Task: estimate the hybrid DFT (HSE06) result for a neutral O interstitial in TiSi (Cmcm) (24-atom cell).
Answer: density of states within about 0.4 eV of the Fermi level 0.351 states/eV per atom

Q: What does DFT (r2SCAN) give for Ta substituting for V in TiVPt6 (P4/mmm) (1 in 4)?
A: The lattice constant a is 3.924 Å, the lattice constant c is 7.840 Å, the mean distance from the doped site to its 12 nearest neighbours is 2.774 Å and the change in volume per atom is 0.832 %.

Q: What does DFT (r2SCAN) give for a (101̄1)-oriented surface of rhombohedral Al₆PtLa₂Si₄ (R3̄m) (d_slab = 7.2 Å)?
A: The surface energy is 1.21 J/m².

Task: estimate the PBEsol+SOC result for Ti substituting for In in HgInAsSe (R3m) (1 in 7).
Answer: net spin moment of the cell 0.918 μB, largest spin moment on one atom 0.663 μB and largest orbital moment on one atom, in size 0.018 μB

Q: What does DFT (r2SCAN) give for a neutral In-on-Rh antisite in Y3Rh3In2 (P63/mcm) (32-atom cell, from the pure elements)?
A: The formation energy is 1.30 eV.

Task: estimate the DFT (r2SCAN) result for an indium atom occupying a zinc lattice site (next to 4 Te) in monoclinic ordered ZnS₀.₂Te₀.₈ (Cm) (substituted fraction x = 1/25).
Answer: computed widest gap near the Fermi level 1.372 eV and computed gap between filled and empty levels 0.000 eV

Task: estimate the DFT (r2SCAN) result for a neutral tin vacancy (site 1 of 2) in tetragonal Sn₄InAg₁₅ (P4/mmm) (cell size N_atoms = 40) (remark: doubtful).
Answer: density of states within about 0.4 eV of the Fermi level 0.311 states/eV per atom

Q: What does hybrid DFT (HSE06) give for hexagonal iridium monoboride (IrB) (P6₃/mmc)?
A: The density of states within about 0.4 eV of the Fermi level is 0.106 states/eV per atom.

Task: estimate the hybrid DFT (HSE06) result for a phosphorus atom occupying a sulfur lattice site in rhombohedral TlGdS₂ (R3̄m) (dopant: P, 25%).
Answer: computed widest gap near the Fermi level 0.310 eV and computed gap between filled and empty levels 0.000 eV

Task: estimate the TASK result for a (110)-oriented surface of monoclinic Al₂MgGeO₆ (C2/c) (d_slab = 12.5 Å).
Answer: computed smallest direct gap 3.596 eV

Task: estimate the DFT (PBEsol) result for a vanadium atom occupying a titanium lattice site in tetragonal TiBaN₂ (P4/nmm) (substituted fraction x = 1/8) (remark: doubtful: the moment doesn't fit the electron count, so bands are partly filled on this k-mesh).
Answer: net spin moment of the cell 0.778 μB and largest spin moment on one atom 0.361 μB

Task: estimate the hybrid DFT (HSE06) result for a mercury atom occupying a gallium lattice site in hexagonal GaPtSr (P6₃/mmc) (substituted fraction x = 1/8).
Answer: density of states within about 0.4 eV of the Fermi level 0.465 states/eV per atom